DFT results

Within r2SCAN+rVV10, H2 adsorbed on hydroxylated monoclinic ZrO2(-111), with 4.5 bridging OH per nm², carrying the product of O-H* + RuCp2 → O-Ru(C5H5)* + CpH (1.33 nm² cell) (remark: the precursor's own reaction is doubtful) is found to have a nearest-neighbor distance from the molecule's H to surface Zr of 2.83 angstrom and a net QTAIM (Bader) charge of the adsorbed species of 0.00 e.